Computed values

HSE06 on r2SCAN geometries gives an O atom (bonded to 4 In; 2.66 Å from the defect) at interstitial H (charge -1; as H on metal; nearest metals Zn at 1.6 Å, In at 1.9 Å, In at 2.4 Å, In at 3.1 Å and In at 3.2 Å) in amorphous In-Ga-Zn oxide (In:Ga:Zn = 4:2:3) (remark: such values missed their lab check; a learned potential made the glass; usually not the lowest form at this charge; includes a lasting rearrangement of the glass) a C_Q(¹⁷O) of -3.87 MHz.

DFT-r2SCAN gives an O atom (bonded to 1 In and 3 Ga; 3.89 Å from the defect) at an O vacancy (charge 0; the missing O was bonded to 1 In and 2 Ga; nearest metals Ga at 1.7 Å, In at 2.0 Å, Ga at 2.1 Å, Ga at 3.0 Å and Zn at 3.3 Å) in a-InGaZnO4 model prepared by cooling at 270 K/ps (remark: such values missed their lab check; a learned potential made the glass) a C_Q(¹⁷O) of -2.02 MHz and a η_Q of 0.79.